crystal & space group & case & functional & result \\
\hline
Zr8N7 & C2/m & S substituting for N (site 4 of 4), 1 in 14 & PBEsol & density of states within about 0.4 eV of the Fermi level 0.362 states/eV per atom \\
CaIrAl4Si2 & P4/mmm & - & HSE06 & density of states within about 0.4 eV of the Fermi level 0.167 states/eV per atom \\
Hf3InN2 & P63/mmc & Bi substituting for In, 1 in 6 & LDA & density of states within about 0.4 eV of the Fermi level 0.351 states/eV per atom \\
TaPtZn$_2$ & P4mm, #99 & - & HSE06 & density of states within about 0.4 eV of the Fermi level 0.251 states/eV per atom \\
tantalum disilicide & P3$_2$12, #153 & Sn incorporated on the Ta sublattice (SnTa), sublattice concentration 1/9 & PBEsol & density of states within about 0.4 eV of the Fermi level 0.321 states/eV per atom \\
BaPt4In6 & P-6m2 & Ga substituting for In (12-fold site), 1 in 18 & r2SCAN+SOC & density of states within about 0.4 eV of the Fermi level 0.346 states/eV per atom \\
MgRh$_2$Pt & P4/mmm, #123 & Ca incorporated on the Mg sublattice (CaMg), sublattice concentration 1/8 & PBEsol & density of states within about 0.4 eV of the Fermi level 0.885 states/eV per atom \\
Ba$_3$Hf$_2$InO$_9$ & P$\bar{3}$m1, #164 & - & PBEsol & density of states within about 0.4 eV of the Fermi level 0.701 states/eV per atom \\
1T-niobium ditelluride & - & Pb incorporated on the Nb sublattice (PbNb), x_Pb = 25% & HSE06+D3(BJ) & density of states within about 0.4 eV of the Fermi level 0.349 states/eV per atom \\
Mn$_4$ZnGaC$_2$ & P$\bar{6}$m2, #187 & neutral Mn-on-Ga antisite (MnGa), 32-atom supercell & rev-vdW-DF2 & density of states within about 0.4 eV of the Fermi level 0.705 states/eV per atom; spin polarisation near the Fermi level -11.60 % \\
Hf3ZrN2 & P-3m1 & - & BEEF-vdW & density of states within about 0.4 eV of the Fermi level 0.666 states/eV per atom \\
Ti$_6$Al$_7$ & R$\bar{3}$m, #166 & neutral Al-on-Ti antisite (AlTi) (16-fold site), 52-atom supercell & HSE12s & density of states within about 0.4 eV of the Fermi level 0.404 states/eV per atom \\